First-principles data

bare Cu(111) slab, C atom (in C8H24N4Ta; bonded to 3 H and N; one of 8 alike) of the adsorbed product of the step Ta(NMe2)5 → Ta(NMe2)4* + NMe2*, θ = 1.14 nm⁻² by PBEsol ΔSCF on r2SCAN+rVV10 geometries (remark: not checked against measurements; the product may have lower forms; the hole is probably overscreened in this small cell) -> core-level C 1s binding-energy shift (relative to C bonded to 3 H and N in gaseous Ta(NMe2)5, after adding the adsorbate-free surface's work function) 0.40 eV
pristine bixbyite-type Y2O3(111), C atom (in CHO2; bonded to H and 2 O) of reacted HCOOH (split into CHO2 (on Y) and H (on O)), θ = 0.52 nm⁻² by PBEsol ΔSCF on r2SCAN+rVV10 geometries (remark: not checked against measurements; other products may be lower; less sure, as electrons probably drifted into a level that the hole pulls down) -> core-level C 1s binding-energy shift (relative to C bonded to H and 2 O in gaseous HCOOH) -2.29 eV
bare β-Si3N4(10-10), C atom (in C5H7O2; bonded to 3 H and C; one of 2 alike) of reacted acetylacetone (enol) (split into C5H7O2 (on Si) and H (on N)), coverage 0.76 per nm² by r2SCAN ΔSCF on r2SCAN+rVV10 geometries (remark: not checked against measurements; other products may be lower; less sure, as electrons probably drifted into a level that the hole pulls down) -> core-level C 1s binding-energy shift (relative to C bonded to 3 H and C in gaseous Hacac, a mean over 2 such atoms) -0.07 eV, final-state (screening) part of the C 1s shift (relative to C bonded to 3 H and C in gaseous Hacac, a mean over 2 such atoms) -1.61 eV
α-SiO2(0001) (quartz) with 9.7 geminal Si–OH groups per nm², C atom (in C4H12N, which has no bond to the surface; bonded to 2 H, N and C; one of 2 alike) of reacted HNEt2 (turned into C4H12N (with H from the slab, with no bond to the surface)), θ = 0.70 nm⁻² by PBEsol ΔSCF on r2SCAN+rVV10 geometries (remark: not checked against measurements; other products may be lower) -> core-level C 1s binding-energy shift (relative to C bonded to 2 H, N and C in gaseous HNEt2) 1.12 eV